Calculated properties

1. one He atom on a free-standing trigonal-prismatic (1H) MoSe2 monolayer with one upper-plane Se atom exchanged for O: HSE06-D3(BJ) on r2SCAN+rVV10 geometries (remark: r2SCAN+rVV10 missed its lab check on the few such cases measured; partly strain, at r2SCAN+rVV10's lattice constant) energy at the translocation transition state relative to the isolated gas species and membrane 4.73 eV, barrier to pass through the sheet from the upper-side physisorption well 4.76 eV
2. one N2 molecule on free-standing graphene with a V2 defect whose 4 edge carbons are exchanged for N: r2SCAN+rVV10 (remark: r2SCAN+rVV10 missed its lab check on the few such cases measured; the gas bonds to the opening on its way, and may stay there; the molecule splits and forms again on the way) energy at the translocation transition state relative to the isolated gas species and membrane 5.29 eV, Ea for membrane permeation (from the physisorbed state) 5.46 eV
3. one HF molecule on an unsupported monolayer of h-BN perforated by an N-centred four-atom vacancy cluster with 6 singly H-capped rim atoms: HSE06-D3(BJ) on r2SCAN+rVV10 geometries (remark: r2SCAN+rVV10 missed its lab check on the few such cases measured; partly strain, at r2SCAN+rVV10's lattice constant) energy at the translocation transition state relative to the isolated gas species and membrane 0.219 eV, Ea for membrane permeation (from the physisorbed state) 0.52 eV